Q: What does r²SCAN with HSE06 band edges give for Ta_Zr in monoclinic ZrO2 in P2_1/c (remark: a further charge may be stable; this method missed its lab check)?
A: The highest stable charge is 1 e and the lowest stable charge is 0.00 e.

Q: What does r²SCAN give for an O atom (bonded to 1 In, 1 Ga and 1 Zn at 1.85 to 2.30 Å) in In-Ga-Zn oxide (amorphous, 1:3:6 metal atomic ratio) (defect-free, quenched sample 4) (remark: such values missed their lab check; a learned potential made the glass)?
A: The quadrupole coupling C_Q of ¹⁷O is 4.18 MHz and the field-gradient asymmetry η is 0.60.

Task: estimate the transition-state theory on optB88-vdW//r²SCAN+rVV10 result for bis(tert-butylimido)bis(dimethylamido)molybdenum adsorbed on a full inhibitor layer of butanethiol (bound by BuSH → C4H9* + S* + ½ H2; 2.7 per nm²) on bare (110) face of tungsten (1.48 nm² cell, gas at 10 Pa) (remark: not checked against measurements; the inhibitors move aside, over an unknown barrier; with estimated vibrations).
Answer: log10 of the equilibrium fractional coverage by the intact molecule, ignoring reactions (250 °C) -5.8

Task: estimate the LAK on r²SCAN geometries result for an In atom (bonded to 5 O; to 6 O without the defect; 2.80 Å from the defect) at an O vacancy holding one H (charge -1; as H on metal; the missing O was bonded to 1 In, 2 Ga and 1 Zn; nearest metals Zn at 1.5 Å, Ga at 1.8 Å, Ga at 2.1 Å, Zn at 2.6 Å and In at 3.6 Å) in amorphous In-Ga-Zn oxide (In:Ga:Zn = 2:3:1) (remark: such values missed their lab check, which had only other elements; a learned potential made the glass; metals trap two of the electrons, and in HSE06 such forms are almost never as stable as charge +1).
Answer: quadrupole coupling C_Q of ¹¹⁵In 163 MHz

Task: estimate the rev-vdW-DF2 on r²SCAN+rVV10 geometries result for the reaction Si-O + H2O → Si-OH + H-O of one molecule with one Si-O bond in a-SiOₓ (x = 1.5, Si44O66 model) (lowest found in a search over such bonds) (remark: the same calculation in r2SCAN+rVV10 missed its lab check on reaction energies; the glass is a bond-switching model).
Answer: reaction energy (from the free gas and the empty glass, negative if favourable) -0.33 eV

Q: What does LAK on r²SCAN geometries give for an O atom (of a hydroxyl; neighbours Ga at 1.93 Å (which has 4 O), Ga at 1.95 Å (5 O); H at 0.978 Å; 0.98 Å from the defect) at interstitial H (charge +1; as a hydroxyl; nearest metals Ga at 2.4 Å, Ga at 2.5 Å, Zn at 2.7 Å, Ga at 3.0 Å and Ga at 3.1 Å) in amorphous InGaZnO4 (remark: such values missed their lab check; a learned potential made the glass)?
A: The quadrupole coupling C_Q of ¹⁷O is 6.27 MHz and the field-gradient asymmetry η is 0.89.

Q: What does r²SCAN-D4//ωB97X-D3(BJ) give for the reactant complex of the gas-phase ligand exchange RuOF4 + SiH3N(CH3)2 → RuO(N(CH3)2)F3 + SiH3F (singlet) (remark: not checked against measurements)?
A: The enthalpy at 298 K relative to the separated reactants is -104.5 kJ/mol.

Q: What does DD-RSH-CAM give for Ta_Zr in HfZrO4 in P2_1 (an ordered alloy) (remark: this method missed its lab check on levels)?
A: The zero phonon line (hole capture at charge 0) is 5.27 eV, the relaxation energy (hole capture at charge 0) is 1.00 eV, the mean phonon energy (hole capture at charge 0) is 79 meV, the lower bound on the Huang Rhys factor (hole capture at charge 0) is 12.6, the classical barrier to nonradiative capture (hole capture at charge 0) is 4.57 eV and the emission peak if radiative (hole capture at charge 0) is 4.27 eV.

Task: estimate the r²SCAN molecular dynamics result for one impact of a neutral 25 eV Ar atom on rearranged form of amorphous SiO2 with F (incident along the normal, aimed at a point 0.1 Å from the middle of the widest gap between the top atoms, on a line that passes 1.84 Å from F 0.5 Å below the top and 1.56 Å from O 1.2 Å below the top, slab at 0 K, depths below the host's highest atom, negative above it) (remark: one trajectory, not a mean; a learned potential made the glass).
Answer: distance from the projectile to its nearest atom (at 1.2 fs) 3.25 Å, distance from the projectile to its nearest atom (at 7.1 fs) 2.74 Å, distance from the projectile to its nearest atom (at 13 fs) 2.31 Å, distance from the projectile to its nearest atom (at 19.2 fs) 2.06 Å, distance from the projectile to its nearest atom (at 25.8 fs) 1.97 Å and distance from the projectile to its nearest atom (at 32.8 fs) 2.25 Å

Task: estimate the r²SCAN+rVV10 result for the band of the Ge-H stretch of GeH bonded to three Ge (3 modes per cell) at the reacting site before the step Ge-H* + MoO2Cl2 → Ge-MoO2Cl* + HCl on hydrogen-terminated germanium (100)-(2×1) with one hydrogen atom at each end of every dimer (1.3 nm² cell).
Answer: harmonic wavenumber (intensity-weighted mean) 2059 cm-1, anharmonic wavenumber (Morse estimate) 1977 cm-1 and harmonic wavenumber with D in place of H 1466 cm-1

Q: What does transition-state theory on rev-vdW-DF2//r²SCAN+rVV10 give for the reaction Hf(NMe2)4 → HfC8H24N4(H)* (in which the surface's O-H bond parts, with what it took from the surface in brackets; Hf(NMe2)4 = tetrakis(dimethylamido)hafnium) at a full inhibitor layer of hexafluoroacetylacetone (enol) (bound by Hhfac + OH* → C5HO2F6* + H2O; 2.5 per nm²) on a-HfO2 with a surface OH coverage of 6.7 per nm² (1.19 nm² cell, gas at 10 Pa) (remark: not checked against measurements; an unconfirmed saddle; one patch of a glass that a learned potential made; with estimated vibrations)?
A: The Arrhenius activation energy of the reaction from the adsorbed state (250 °C) is 0.96 eV, the log10 of the rate constant of the reaction from the adsorbed state in s⁻¹ (250 °C) is -0.5 and the log10 of the forward rate per site in s⁻¹, ignoring the reverse reaction (250 °C) is -11.4.

Task: estimate the rev-vdW-DF2 result for the reaction Al(C2H5)* → Al* + C2H5* on Al-terminated Al3Ta(110).
Answer: Al-C distance in the transition state (breaking bond) 2.16 Å, magnitude of the transition state's imaginary frequency (rigid slab) 74 cm-1, net Bader charge on the adsorbate in the transition state -0.31 e and zero-point correction to the forward barrier -0.04 eV

Task: estimate the r²SCAN result for an O vacancy holding one H (charge 0; as H on metal; the missing O was bonded to 1 In and 2 Zn; nearest metals Zn at 1.8 Å, Zn at 2.2 Å, Zn at 2.8 Å, In at 3.0 Å and Zn at 3.3 Å) in In-Ga-Zn oxide (amorphous, 1:1:2 metal atomic ratio) (remark: not checked against measurements; a learned potential made the glass; it may ionize in a larger cell; this form is never the stable one in HSE06).
Answer: standard deviation of the whole ESR pattern from In, Ga and H hyperfine splittings 277.8 mT, standard deviation of the whole ESR pattern from In, Ga and H hyperfine splittings (without the nucleus that adds most) 109.0 mT and participation ratio of the spin (as a share of a cell of about 160 atoms) 0.060

Q: What does HSE06 ΔSCF on r²SCAN+rVV10 geometries give for a Cl atom (in ClMoO2; bonded to Mo) of the adsorbed product of the step O-H* + MoO2Cl2 → O-MoO2Cl* + HCl on OH- and H-passivated Si(100)-2×1 (one of each per dimer, OH lining one side of the row and H the other) (coverage 0.85 per nm²) (remark: not checked against measurements; the product may have lower forms; less sure, as electrons probably drifted into a level that the hole pulls down)?
A: The core-level Cl 2p3/2 binding-energy shift (relative to Cl bonded to Mo in gaseous MoO2Cl2) is -2.45 eV.

Q: What does r²SCAN give for an O atom (bonded to 3 In; 2.90 Å from the defect) at an O vacancy (charge 0; the missing O was bonded to 2 In, 1 Ga and 1 Zn; nearest metals In at 1.4 Å, Ga at 1.7 Å, Zn at 2.5 Å, In at 2.5 Å and In at 3.7 Å) in In-Ga-Zn oxide (amorphous, 3:1:1 metal atomic ratio) (remark: not checked against measurements; a learned potential made the glass; with the core hole its sign may differ)?
A: The initial-state O 1s binding-energy shift (relative to its element's mean in the defect-free film) is -0.12 eV and the initial-state O 1s binding-energy shift (relative to the same atom without the defect) is 0.12 eV.

Q: What does optB88-vdW//rev-vdW-DF2 give for the surface reaction cyclo[CCCH2CHCHCCHCH](ads) → cyclo[CCCHCHCCHCHCH](ads) + H(ads) on Rh(111) (remark: not checked against measurements)?
A: The reaction energy (each species adsorbed separately) is -0.28 eV.

Q: What does optB88-vdW//rev-vdW-DF2 give for Ta(N(CH3)2)3(NH3) adsorbed on N-terminated ε-TaN(10-11) (remark: the same calculation in rev-vdW-DF2 missed its lab check)?
A: The formation energy (against Ta(s), CH4(g), NH3(g) and H2(g)) is 0.57 eV.

Task: estimate the LDA result for perovskite-phase SrTiO3 with Ba occupying 4 of the Sr sites in 8 formula units (one quasi-random cell, (001) film at -3% biaxial strain, space group P42mc, pseudocubic axes a ≤ b, single domain at 0 K and fixed strain) (remark: the same calculation in r2SCAN+rVV10 missed its lab check; for one orientation of the dopants; the cell is polar, so this may be a frozen ferroelectric's response; r2SCAN+rVV10 missed a lab check of how strain shifts anatase's soft mode; omits the quantum motion that keeps real SrTiO3 non-polar).
Answer: polarization induced by 1 MV/cm (normal to the film, in the softer sense) 2.37 μC/cm² and energy density stored at 1 MV/cm (normal to the film, in the softer sense) 1.21 J/cm³

Q: What does r²SCAN give for Li2MgIn in Fm-3m (remark: not checked against measurements)?
A: The share of the Fermi surface area (open sheets) is 86 %, the share of the Fermi surface area (closed hole pockets) is 6 % and the share of the Fermi surface area (closed electron pockets) is 8 %.

Q: What does ωB97M-V/SMD//B3LYP-D4 give for the first transition state in the aqueous oxidation of the Ge-Si bond of GeH(SiH3)F-SiH3 (a cluster model of SiGe) by H2O2 (3 further explicit waters, etchant at 1 mol/L, multistep oxidation; at this point: Si-O forms and 2 H transfers)?
A: The Ge-Si Wiberg bond order (bond to the leaving group) is 0.65, the intrinsic atomic orbital charge on the central Ge is 0.34 e and the intrinsic atomic orbital charge on the leaving Si is 0.72 e.

Task: estimate the optB88-vdW//rev-vdW-DF2 result for *SiCl3N(CH3)2 → *SiCl2N(CH3)2 + *Cl on t-MoSi2(112) (tetragonal phase, Si-terminated) (remark: the same calculation in rev-vdW-DF2 missed its lab check; the saddle is mainly another motion than the bond's breaking).
Answer: activation barrier from the adsorbed reactant 0.71 eV and energy of the transition state relative to the gas-phase reactant -0.34 eV

Task: estimate the a collision-limit estimate on ωB97M-V//PBE0-D3(BJ) with Lindemann falloff result for the gas-phase reaction MoO2I2 → MoOI2 + O (remark: not checked against measurements; unsure, as CCSD(T) disagrees).
Answer: log10 of an upper bound on the rate constant in s⁻¹ (300 °C, in 100 Pa of N2) -32.9

Task: estimate the HSE06 on r²SCAN geometries result for a Zn atom (neighbours O at 1.95, 1.96 and 1.96 Å; nearest metal Ga at 2.89 Å; 1.72 Å from the defect) at an O vacancy holding one H (charge 0; as H on metal; the missing O was bonded to 3 In and 1 Ga; nearest metals Zn at 1.7 Å, Ga at 1.8 Å, In at 2.5 Å, Zn at 2.9 Å and Zn at 3.5 Å) in In-Ga-Zn oxide (amorphous, 3:1:2 metal atomic ratio) (remark: a learned potential made the glass; this form is never the stable one in HSE06).
Answer: net s spin on the atom (in its PAW sphere) 0.038 electrons, net p spin on the atom (in its PAW sphere) 0.043 electrons and net d spin on the atom (in its PAW sphere) 0.008 electrons

Task: estimate the ωB97M-V//r²SCAN+rVV10 result for RuO4 adsorbed on amorphous MoO3 slab with a surface OH density of 4.1 per nm², modeling the native oxide on molybdenum (1.46 nm² cell) (remark: not checked against measurements; one patch of a glass that a learned potential made).
Answer: molecular adsorption energy (negative if bound) -0.53 eV

Q: What does r²SCAN + Landauer transport give for B at the Σ = 9 (114)[1-10] symmetric tilt grain boundary in bcc Mo (interstitial, 2.37 solute atoms per nm²) (remark: this method missed its lab check on pure metals' clean boundaries)?
A: The specific resistance added to the clean boundary's is 0.025 fΩ m², the specific resistance is 0.915 fΩ m², the mean electron reflection probability is 52.9 % and the Landauer conductance per area is 0.5783 ×10¹⁵ S/m².

Q: What does scalar-relativistic r²SCAN give for an isolated Sb⁰–Bi⁰ atom pair (lowest electronic state found, spin-unrestricted)?
A: The expectation value of S² (0.4 Å apart) is 6.01, the expectation value of S² (0.45 Å apart) is 2.01, the expectation value of S² (0.5 Å apart) is 0.00, the expectation value of S² (0.6 Å apart) is 6.01, the expectation value of S² (0.7 Å apart) is 2.01 and the expectation value of S² (0.8 Å apart) is 6.01.

Q: What does r²SCAN with HSE06 band edges give for Mn_i in ZnO (remark: a lower state may be missing; less sure for a partly filled d or f shell; an unsure finite-size correction; the host's gap may be too narrow)?
A: The transition level above valence band (+3/+2) is 0.58 eV and the transition level below conduction band (+3/+2) is 1.97 eV.

Q: What does B2GP-PLYP-D3(BJ)//ωB97X-D3(BJ) give for gaseous TeF6 (name: tellurium hexafluoride) (remark: not checked against measurements)?
A: The vertical ionization energy is 15.52 eV, the adiabatic ionization energy is 14.59 eV, the vertical electron affinity is 1.57 eV and the anion vertical detachment energy is 4.11 eV.

Task: estimate the ωB97M-V//ωB97X-D3(BJ) result for gaseous CoOCl2 (name: dichlorooxocobalt) (remark: not checked against measurements).
Answer: vertical ionization energy 11.61 eV and vertical electron affinity 4.01 eV

Task: estimate the optB88-vdW//rev-vdW-DF2 result for CH3C adsorbed on Co(0001) (remark: the same calculation in rev-vdW-DF2 missed its lab check).
Answer: formation energy (against CH4(g) and H2(g)) 1.34 eV

Q: What does HSE give for Mg_Mo in 3R-MoS2 in R3m (remark: a lower state may be missing)?
A: The transition level above valence band (0/-1) is 0.13 eV, the transition level below conduction band (0/-1) is 1.21 eV, the transition level above valence band (-1/-2) is 0.72 eV and the transition level below conduction band (-1/-2) is 0.62 eV.

Task: estimate the HSE06 on r²SCAN geometries result for interstitial H at the intrinsic stacking fault on (111) in AlN in F-43m (charge +1) (remark: not checked against measurements).
Answer: segregation energy (on the lowest site in the fault, negative if bound, from the side of the polar fault on which the guest's energy is lower) 0.186 eV and segregation energy (on the lowest site near the fault, negative if bound, from the side of the polar fault on which the guest's energy is lower) 0.000 eV